ScPd₆Sn₂ (101̄0) surface (P6̄2m, No. 189), film thickness 19.4 Å / HSE12s / calculated band gap: 0.00 eV
TlGeF₂Br (P2₁/m, No. 11), sheet, 2-layer / r2SCAN+rVV10 (remark: doubtful: the cell may not be fully relaxed) / calculated band gap: 2.75 eV